Within HISS, interstitial molecular O2 in low-density amorphous InGaZnO4 (ρ = 4.75 g/cm³) (next to a void, where at charge 0 it settles as molecular O2 in the triplet state, both O atoms lacking bonds to metal cations) (remark: a learned potential made the glass; not checked against measurements, and a related check on crystals missed; one site in one model) is found to have an E_c − ε(0/1−) of 0.80 eV.